1. a-SiO2 (4.1 OH/nm²), reaction O-[C3H9Si]* + Ru(acac)3 → O-Ru(acac)2* + [C3H9Si]acac (Ru(acac)3 = tris(acetylacetonato)ruthenium) at a full inhibitor layer of (dimethylamino)trimethylsilane (bound by SiMe3(NMe2) + H* → SiC3H9* + C2H7N; 2.8 per nm²), less one molecule per cell,, 1.45 nm² slab cell, gas phase at 10 Pa: transition-state theory on r2SCAN+rVV10 (remark: not checked against measurements; a higher saddle may lie on the way; crowded by its periodic images; one patch of a glass that a learned potential made; the slab has a lower form; with estimated vibrations) log10 of the prefactor of the reaction from the adsorbed state in s⁻¹ (250 °C) 10.5, log10 of the rate constant of the reaction from the adsorbed state in s⁻¹ (250 °C) -22.7
2. a-Al2O3 (7.2 OH/nm²), reaction Mo(CO)6 → Mo(CO)5* + CO at a full inhibitor layer of 1-octanethiol (bound by OctSH + OH* → C8H17S* + H2O; 4.5 per nm²), less one molecule per cell,, 1.11 nm² slab cell, gas phase at 10 Pa: transition-state theory on r2SCAN+rVV10 (remark: not checked against measurements; from a constrained structure, not a true saddle; one patch of a glass that a learned potential made; the slab has a lower form; with estimated vibrations) log10 of the prefactor of the reaction from the adsorbed state in s⁻¹ (250 °C) 12.3, log10 of the rate constant of the reaction from the adsorbed state in s⁻¹ (250 °C) -29.5
3. O-covered TiN(111) (1 ML O in the sites the next N layer would occupy), 1/3 of the O carrying H, reaction O-[C5H13O2Si]* + HfCl4 → O-HfCl3* + [C5H13O2Si]Cl at a full inhibitor layer of trimethoxy(propyl)silane (bound by Si(nPr)(OMe)3 + H* → SiC5H13O2* + CH4O; 1.8 per nm²), 1.62 nm² slab cell, gas phase at 10 Pa: transition-state theory on r2SCAN+rVV10 (remark: not checked against measurements; from a constrained structure, not a true saddle; with estimated vibrations) log10 of the prefactor of the reaction from the adsorbed state in s⁻¹ (250 °C) 10.9, log10 of the rate constant of the reaction from the adsorbed state in s⁻¹ (250 °C) -27.1
4. clean tungsten (110) surface, reaction [CHO2]* + Hf(NMe2)4 → NMe2* + [CHO2]Hf(NMe2)3* (Hf(NMe2)4 = tetrakis(dimethylamido)hafnium) at a full inhibitor layer of HCOOH (bound by HCOOH → CHO2* + ½ H2; 7.4 per nm²), 1.48 nm² slab cell, gas phase at 10 Pa: transition-state theory on r2SCAN+rVV10 (remark: not checked against measurements; from a constrained structure, not a true saddle; with estimated vibrations) log10 of the prefactor of the reaction from the adsorbed state in s⁻¹ (250 °C) 13.1, log10 of the rate constant of the reaction from the adsorbed state in s⁻¹ (250 °C) -36.4
5. clean copper (111) surface, reaction MeSO3H → CH3O3S* + H* (by C-H scission; MeSO3H = methanesulfonic acid), 0.88 nm² slab cell, gas phase at 10 Pa: transition-state theory on r2SCAN+rVV10 (remark: this method missed its lab check on sticking probabilities; with estimated vibrations) log10 of the prefactor of the reaction from the adsorbed state in s⁻¹ (250 °C) 12.7, log10 of the rate constant of the reaction from the adsorbed state in s⁻¹ (250 °C) 0.4
6. amorphous TiO2 with 4.1 OH per nm², reaction [C2H3O2]* + MoCl5 → Cl* + [C2H3O2]MoCl4* at a full inhibitor layer of acetic acid (bound by AcOH + OH* → C2H3O2* + H2O; 4.1 per nm²), less one molecule per cell,, 1.46 nm² cell, gas at 10 Pa: transition-state theory on r2SCAN+rVV10 (remark: not checked against measurements; an unconfirmed saddle; one patch of a glass that a learned potential made; other bonds change too; with estimated vibrations) log10 of the prefactor of the reaction from the adsorbed state in s⁻¹ (400 °C) 13.2, log10 of the rate constant of the reaction from the adsorbed state in s⁻¹ (400 °C) 4.4
7. (0001) surface of β-Si3N4 with 6.0 OH and 6.0 NH groups per square nanometre, reaction N-H* + Hf(OiPr)4 → N-Hf(OiPr)3* + iPrOH (Hf(OiPr)4 = tetraisopropoxohafnium), 1.50 nm² slab cell, gas phase at 10 Pa: transition-state theory on r2SCAN+rVV10 (remark: this method missed its lab check on sticking probabilities; a lower path may exist; the slab has a lower form; with estimated vibrations) log10 of the prefactor of the reaction from the adsorbed state in s⁻¹ (250 °C) 12.7, log10 of the rate constant of the reaction from the adsorbed state in s⁻¹ (250 °C) 1.5
8. clean ruthenium (0001) surface, reaction [C5H6O2]H* + RuCp2 → [C5H6O2]Ru(C5H5)* + CpH (RuCp2 = bis(cyclopentadienyl)ruthenium) at a full inhibitor layer of acetylacetone (enol) (bound by Hacac → C5H7O2* + ½ H2; 2.5 per nm²), 1.57 nm² slab cell, gas phase at 10 Pa: transition-state theory on r2SCAN+rVV10 (remark: not checked against measurements; with estimated vibrations) log10 of the prefactor of the reaction from the adsorbed state in s⁻¹ (250 °C) 12.1, log10 of the rate constant of the reaction from the adsorbed state in s⁻¹ (250 °C) -11.4
9. a-HfO2 (6.7 OH/nm²), reaction Hf(NMe2)4 → HfC8H24N4(H)* (in which the surface's O-H bond parts, with what it took from the surface in brackets; Hf(NMe2)4 = tetrakis(dimethylamido)hafnium) at a full inhibitor layer of bis(dimethylamino)dimethylsilane (bound by SiMe2(NMe2)2 + H* → SiC4H12N* + C2H7N; 1.7 per nm²), less one molecule per cell,, 1.19 nm² slab cell, gas phase at 10 Pa: transition-state theory on r2SCAN+rVV10 (remark: not checked against measurements; one patch of a glass that a learned potential made; other bonds change too; with estimated vibrations) log10 of the prefactor of the reaction from the adsorbed state in s⁻¹ (250 °C) 9.9, log10 of the rate constant of the reaction from the adsorbed state in s⁻¹ (250 °C) 10.5
10. clean molybdenum (110) surface, reaction Mo(NtBu)2(NMe2)2 → Mo(NtBu)(NMe2)2* + NtBu* (Mo(NtBu)2(NMe2)2 = bis(tert-butylimido)bis(dimethylamido)molybdenum) at a full inhibitor layer of ethanol (bound by EtOH → C2H5O* + ½ H2; 5.9 per nm²), less one molecule per cell,, 1.54 nm² slab cell, gas phase at 10 Pa: transition-state theory on r2SCAN+rVV10 (remark: not checked against measurements; a higher saddle may lie on the way; a lower path may exist; from a constrained structure, not a true saddle; the reference layer relaxed to a lower form; with estimated vibrations) log10 of the prefactor of the reaction from the adsorbed state in s⁻¹ (250 °C) 9.5, log10 of the rate constant of the reaction from the adsorbed state in s⁻¹ (250 °C) -28.6